Calculated properties

| Crystal | Symmetry | Case | Theory | Remark | Result |
|---|---|---|---|---|---|
| CCa₂Fe₂Ge₂ | C2/m | - | PET-OMat-S (machine-learned potential) | - | G_Hill 48.75 GPa; Young's modulus (Voigt–Reuss–Hill average) 119.6 GPa; polycrystalline Poisson's ratio ν (Hill average) 0.227; longitudinal acoustic velocity (polycrystalline average) 5.314 km s⁻¹; v_t (polycrystal) 3.157 km s⁻¹; Debye temperature Θ_D from the average sound velocity 405.3 K |
| MnSe₃V | P2₁/m | +2.25% biaxial strain in the (001) plane | optB86b-vdW | - | total magnetic moment per atom 0.00 Bohr magnetons per atom |
| Ge5SSe2Te2 | R-3m | at 2 GPa | MACE-MPA-0 (machine-learned potential) | - | V/N 23.1 Å³/atom |
| trirutile O₆Ta₂V | - | - | DFT (PBEsol) | not the ground state | maximum local spin moment 2.162 Bohr magnetons |
| BaNiO₈S₂ | R3̄ | on the lattice of BaNiSe2O8 | MS0 | - | maximum local spin moment 1.782 Bohr magnetons |
| Mo₃Ti | Immm | - | PBEsol+DMFT | - | calculated band-gap energy 0.00 eV |
| NbTiMoS6 | P3m1 | - | PET-OMat-S (machine-learned potential) | doubtful: it includes the strain energy of another functional's geometry | enthalpy of formation -0.99 eV per atom |
| Hg₃SSe₅Zn₃ | P3m1 | +1.2% biaxial strain in the (0001) plane | r2SCAN meta-GGA | - | strain energy E_s 2.078 meV per atom; mean in-plane stress (negative in compression) 1.135 GPa |
| Cd₃MgSSe₃ | P3m1 | - | DFT (PBEsol) | without LO-TO splitting | highest Γ-point phonon frequency 294 1/cm |
| Fe8Al2Si | C2/m | spins ferromagnetic | DFT (PBEsol) | - | V/N 10.9 Å³/atom |
| YMn3Al3GaO12 | R-3 | spins parallel | r2SCAN meta-GGA | - | maximum local spin moment 3.283 Bohr magnetons |
| Tl2Cu2ZrSe4 | C2/m | +1% biaxial strain in the (001) plane, other dimensions held | HSE06 hybrid DFT | - | mean nearest-neighbor separation 2.658 Å; minimum first-shell coordination distance d_min of Se 2.449 Å; maximum distance from Se to its first-shell neighbors 2.727 Å |
| Bi2LaGaO6 | R3 | - | r2SCAN meta-GGA | - | E_onset (α = 10 μm⁻¹) 3.544 eV; reflectance R at λ = 589 nm 18.37 %; refractive index at 589 nm 2.500; imaginary refractive index (589 nm) 0.000; refractive index at 193 nm 2.205; imaginary refractive index (193 nm) 1.516 |
| Ag8Ga | I4/mmm | on the lattice of Ag8Pb | WC | doubtful | density of electronic states g(E) within roughly 0.2 eV on either side of the Fermi level 0.339 states/eV per atom |
| Hf4CN2 | P1 | P1 order with 75% unlike pairs | HISS | - | calculated band-gap energy 0.00 eV |
| Fe2Co2Ga | R-3m | - | DFT-LDA | - | orbital magnetic moment of the most magnetic element 0.051 Bohr magnetons; polycrystalline Poisson's ratio ν (Hill average) 0.317; longitudinal acoustic velocity (polycrystalline average) 6.220 km s⁻¹; v_t (polycrystal) 3.217 km s⁻¹; Debye temperature Θ_D from the average sound velocity 485.5 K |